According to PET-OMAD-S (machine-learned potential), monoclinic Ca₃YPt₄Cd₂ in C2, No. 5 has a ΔEf of -0.83 eV per atom.